Calculated properties

K2PtCl6 (potassium chloroplatinate) (P4/mnc, no. 128) by PBEsol -> hole mass (harmonic mean over directions) 2.617 m_e